DFT results

Within TASK, a Ge dangling bond (backed by three Si) with added OH near the interface of SiO2 on relaxed Si0.75Ge0.25(001) (within Si0.75Ge0.25, 0.6 Å from interface no. 2) (remark: one site in one model; shallow levels aren't counted; a lower structure may be missing) is found to have a stable charge across the gap of Si0.75Ge0.25 of 0.00 e.